{"compound": "In8Te2Se5S", "system": "two-dimensional crystal, -3% in-plane uniaxial strain perpendicular to the shortest lattice vector", "method": "HSE06@PBE", "computed smallest direct gap [eV]": 2.423}
{"compound": "rock-salt PbTe", "method": "GW (G0W0@LDA)", "computed smallest direct gap [eV]": 1.058, "experiment": "smallest direct gap 0.32 eV (rocksalt, 300 K, direct)"}
{"compound": "Y2GaAlN4", "space_group": "P2/m", "system": "on the lattice of Y2ScAlN4", "method": "DFT-PBEsol", "computed smallest direct gap [eV]": 1.075}
{"compound": "In2AuCl3", "space_group": "P-3m1, trigonal", "method": "HSEsol", "computed smallest direct gap [eV]": 1.866}
{"compound": "ScPtSb", "space_group": "F-43m, cubic", "system": "lattice parameters set to ScNiSb values", "method": "DFT-PBEsol", "computed smallest direct gap [eV]": 1.914}
{"compound": "Pb3SSe2", "space_group": "P-3m1, trigonal", "method": "DFT-PBEsol", "computed smallest direct gap [eV]": 0.176}
{"compound": "Ba2ZrTiO6", "space_group": "Fm-3m", "method": "hybrid DFT (HSE06)", "computed smallest direct gap [eV]": 3.857}
{"compound": "wurtzite CuCl", "space_group": "P63mc", "method": "DFT-PBE", "computed smallest direct gap [eV]": 0.704, "experiment": "CuCl (F-43m): band gap 3.4 eV (direct)"}